2D α-In2Se3-like AlInS2Se with the bottom-to-top atomic sequence S-Al-Se-In-S (reversed form, fourfold metal above, in the cell of the polar form with fourfold metal below) was studied in r2SCAN (remark: not checked against measurements), where its energy relative to the polar phase equals 153.00 meV per 5-atom cell and its vacuum-to-vacuum electrostatic potential step (top minus bottom) equals 1.565 V.
Within r2SCAN+rVV10, 2D α-In2Se3-like GaInSSe2 with the bottom-to-top atomic sequence Se-Ga-S-In-Se (reversed form, fourfold metal above, in the cell of the polar form with fourfold metal below) (remark: not checked against measurements) is found to have an energy relative to the polar phase of 598.90 meV per 5-atom cell and a vacuum-to-vacuum electrostatic potential step (top minus bottom) of 1.229 V.
Within LDA, an α-In2Se3-type monolayer of Ga2Te3 (in a form that is polar, but stacked as AbBaC, on the polar form's lattice) (remark: not checked against measurements; rough, as the gap is nearly or fully closed; the gap closes away from the polar form, so it's sensitive to the k-mesh; the polar form is unstable) is found to have an energy relative to the polar phase of 20.67 meV per 5-atom cell.
an α-In2Se3-type monolayer of AlInSeTe2 (Te-Al-Se-In-Te from the bottom) (the polar form is the one with its fourfold metal below, in the reversed form with its fourfold metal above, on the polar form's lattice) was studied in PBEsol (remark: not checked against measurements; the gap closes away from the polar form, so it's sensitive to the k-mesh), where its energy relative to the polar phase equals 115.10 meV per 5-atom cell.
Within r2SCAN, the Al2Se3 analogue of monolayer α-In2Se3 (in a form with sixfold metals and the middle anion centred (AbCaB), on its own relaxed lattice) (remark: not checked against measurements) is found to have an energy relative to the polar phase of 267.51 meV per 5-atom cell.
Within PBEsol, 2D α-In2Se3-like AlInSe2Te with the bottom-to-top atomic sequence Se-Al-Te-In-Se (the polar form is the one with its fourfold metal below, in a form with sixfold metals and the middle anion off-centre, on its own relaxed lattice) (remark: not checked against measurements; rough, as the gap is nearly or fully closed; the gap closes away from the polar form, so it's sensitive to the k-mesh; the polar form is unstable) is found to have an energy relative to the polar phase of -185.48 meV per 5-atom cell.
an α-In2Se3-type monolayer of Ga2SeTe2 (Te-Ga-Se-Ga-Te from the bottom) (in a form that is polar, but stacked as AbBaC, on its own relaxed lattice) was studied in PBEsol (remark: not checked against measurements; the gap closes away from the polar form, so it's sensitive to the k-mesh), where its energy relative to the polar phase equals 23.65 meV per 5-atom cell.